Simulation summary

According to transition-state theory with Eckart tunneling on PBE0-D3(BJ)//ωB97X-D3(BJ), the gas-phase formation of GaCl$_2$F and HF from GaClF$_2$ and HCl by protonolysis (remark: the same calculation in ωB97M-V missed its lab check on rates; overstated, as the saddle lies below the reactants) has a log10(k$_∞$/cm³ molecule⁻¹ s⁻¹) at 100 °C of -9.4, a log10(k$_∞$/cm³ molecule⁻¹ s⁻¹) at 200 °C of -9.6, a log10(k$_∞$/cm³ molecule⁻¹ s⁻¹) at 300 °C of -10.0 and a log10(k$_∞$/cm³ molecule⁻¹ s⁻¹) at 400 °C of -10.4. According to PBEsol on HSE06 geometries, N on O's site next to N on O's site in hexagonal La2O3 [P-3m1] (charge -1, spin 1/2, on the O site with 6 La at a mean 2.73 Å and the O site with 4 La at a mean 2.39 Å, about Cs symmetry, nucleus: La with 6 O at 2.37 to 2.76 Å and 1 N at 2.75 Å, 2.75 Å from the atom with the most spin) (remark: this charge is never the stable one) has a Voronoi atomic spin population ρ of -0.002 electrons. According to DFT (r2SCAN), an O atom (bonded to 2 In and 1 Zn; to 3 In and 1 Zn without the defect; 3.93 Å from the defect) at interstitial H (charge -1; as a hydroxyl; nearest metals In at 2.4 Å, In at 2.6 Å, Zn at 2.7 Å, Zn at 2.7 Å and In at 2.8 Å) in amorphous In-Zn oxide (In:Zn = 2:1) (remark: such values missed their lab check; a learned potential made the glass; it may ionize in a larger cell; metals trap two of the electrons, and in HSE06 such forms are almost never as stable as charge +1; the sign means little, as η is near 1) has a ¹⁷O C_Q of 1.15 MHz and an asymmetry parameter η of the electric field gradient tensor of 0.98. At the PBEsol ΔSCF on r²SCAN+rVV10 geometries level, a C atom (in CH3; bonded to 3 H, and to Si of the surface) of reacted AlHMe2 (split into CH4AlCl (with Cl from the slab, on Cl) and CH3 (on Si)) on Si(100)-(2×1), with one Cl on each dimer atom (coverage 0.85 per nm²) (remark: its lab check passed, but had no case like this; other products may be lower) shows a C 1s binding energy (referenced to the vacuum level of the adsorbate-free surface, calibrated to one measured line) of 289.00 eV. According to B2GP-PLYP-D3(BJ)//ωB97X-D3(BJ), gaseous NbCl5(OMe2) (name: pentachloro(dimethyl ether)niobium) (remark: not checked against measurements) has an ionisation energy (vertical) of 10.39 eV, an AIE of 9.49 eV, a vertical electron affinity EA_v of 2.38 eV, an electron affinity (adiabatic) of 2.78 eV and a vertical detachment energy (VDE) of the anion of 2.97 eV. According to r²SCAN+rVV10, the reaction Te(C2H5)2(g) → TeC2H5* + C2H5* (dissociative adsorption) at the two atoms of one dimer (bare As and bare As) on GaAs (001) (clean, c(4x4) beta reconstruction) (the dimer is the middle one of its block, 1.28 nm² cell) (remark: not checked against measurements) has a pre-reaction adsorption energy, negative when bound of -0.69 eV and a reaction energy relative to the separated reactants of -0.19 eV. According to r²SCAN on r²SCAN+rVV10 geometries, a surface Hf atom (bonded to 6 O, and to Br of the adsorbate; 1.3 Å below the adsorbate-free surface's top heavy atom; one of 2 alike) beside reacted Br2 (split into Br (on Hf) and Br (on O)) on bare monoclinic HfO2(-111) (coverage 0.76 per nm²) (remark: other products may be lower) has a ground-state QTAIM charge of Hf of 2.60 e, a QTAIM charge of Hf in the presence of the core hole, including the hole's charge of 2.70 e and a highest minus lowest initial-state Hf 4f7/2 core-level shift (CLS) among like atoms of 0.18 eV. At the r²SCAN+rVV10 with HSE06 band edges level, Be replacing As in alpha-As$_2$Se$_3$ (on the 4e site with 3 Se neighbours at a mean 2.42 Å) (remark: this method missed its lab check) shows a maximum stable charge state, q$_{max}$ of 1 e and a minimum stable charge state of -1 e.